Calculated properties

[HSE06-D3(BJ)//r²SCAN+rVV10] Si(100)(2×1) with two Cl atoms per dimer (one on each Si), etch step (*Si)2(*SiCl)SiCl + HCl(g) → (*Si)(*SiCl)SiCl2 + *SiH (HCl breaking the Si-Si back bond; biaxially strained by +2%), supercell cross-section 1.23 nm² (remark: its k-points omit Γ, so the gap may be too wide): calculated gap of the thin slab with its surface states (before the step) = 1.91 eV, highest occupied level of the slab (before the step, relative to vacuum) = -6.70 eV, lowest unoccupied level of the slab (before the step, relative to vacuum) = -4.79 eV, calculated gap of the thin slab with its surface states (at the transition state) = 1.91 eV, calculated gap of the thin slab with its surface states (with the products adsorbed) = 2.02 eV
[HSE06-D3(BJ)//r²SCAN+rVV10] amorphous SiO2 with 4.1 Si-CH3 per nm², etch step (*O)3Si(CH3) + HCl(g) → (*O)3SiCl + CH4(g) (HCl replacing CH3), at the Si that starts bonded to O at 1.61, O at 1.64, O at 1.66 and C at 1.84 Å, whose 1.84 Å bond breaks, 1.45 nm² cell (remark: one patch of a glass that a learned potential made; one site of one small amorphous model): calculated gap of the thin slab with its surface states (before the step) = 6.96 eV, highest occupied level of the slab (before the step, relative to vacuum) = -7.94 eV, lowest unoccupied level of the slab (before the step, relative to vacuum) = -0.98 eV, calculated gap of the thin slab with its surface states (at the transition state) = 5.99 eV